First-principles data

Crystal  Theory  Remark  Result
a single Cu adatom at a B step (with a triangular microfacet), with Ge in every second site of its edge, of Cu(111)  transition-state theory on PBEsol with r²SCAN+rVV10's prefactor  the same calculation in r2SCAN+rVV10 missed its lab check on barriers; the added element's arrangement is assumed; only a scale, as the barrier is under 3 kT  hop frequency per pathway on the terrace at 250 °C 2.3e+11 s⁻¹; hop frequency per pathway on the terrace at 400 °C 3.8e+11 s⁻¹
a single Mo adatom at a B step (with a triangular microfacet) of Rh(111)  transition-state theory on r²SCAN+rVV10 with PBEsol's prefactor  this method missed its lab check on barriers; the adatom is metastable, as it's lower once it enters or rearranges the surface; the slab's magnetism may be an artefact  hop frequency per pathway on the terrace at 25 °C 110000 s⁻¹; hop frequency per pathway on the terrace at 100 °C 3.6e+06 s⁻¹; hop frequency per pathway on the terrace at 250 °C 1.8e+08 s⁻¹; hop frequency per pathway on the terrace at 400 °C 1.6e+09 s⁻¹
Ru monomer at an A step (square microfacet) on Ru(0001), with Ta at every third edge site  transition-state theory on RPBE with PBEsol's prefactor  the same calculation in r2SCAN+rVV10 missed its lab check on barriers; the added element's arrangement is assumed  hop frequency per pathway on the terrace at 25 °C 34 s⁻¹; hop frequency per pathway on the terrace at 100 °C 5500 s⁻¹; hop frequency per pathway on the terrace at 250 °C 1.8e+06 s⁻¹; hop frequency per pathway on the terrace at 400 °C 4.5e+07 s⁻¹
single Ir adatom at a B-type step on Ir(111) with W in every other edge site  transition-state theory on RPBE with r²SCAN+rVV10's prefactor  the same calculation in r2SCAN+rVV10 missed its lab check on barriers; the added element's arrangement is assumed  hop frequency per pathway on the terrace at 25 °C 1400 s⁻¹; hop frequency per pathway on the terrace at 100 °C 100000 s⁻¹; hop frequency per pathway on the terrace at 250 °C 1.4e+07 s⁻¹; hop frequency per pathway on the terrace at 400 °C 2.1e+08 s⁻¹
Cu adatom at a close-packed Mo(110) step  transition-state theory on RPBE with r²SCAN+rVV10's prefactor  the same calculation in r2SCAN+rVV10 missed its lab check on barriers  hop frequency per pathway on the terrace at 25 °C 4.2e+08 s⁻¹; hop frequency per pathway on the terrace at 100 °C 2e+09 s⁻¹; hop frequency per pathway on the terrace at 250 °C 1.2e+10 s⁻¹; hop frequency per pathway on the terrace at 400 °C 3.2e+10 s⁻¹